{"formula": "triclinic ordered Al0.5In1.5Se5", "sg": "P1, No. 1", "xc": "HSE06+D3", "average distance between Al and its 4 nearest neighbours [Å]": 2.441}
{"formula": "monoclinic Ga6AlInAs7Sb", "sg": "Cm, No. 8", "xc": "HSE06 hybrid DFT", "average distance between Al and its 4 nearest neighbours [Å]": 2.481, "average distance between In and its 4 nearest neighbours [Å]": 2.635}
{"formula": "triclinic Ag4AlGa3Te8", "sg": "P1, No. 1", "xc": "HSE06 hybrid DFT", "average distance between Al and its 4 nearest neighbours [Å]": 2.636}
{"formula": "monoclinic ScGaAl2N4", "sg": "Pm, No. 6", "xc": "r2SCAN meta-GGA", "average distance between Al and its 4 nearest neighbours [Å]": 1.902}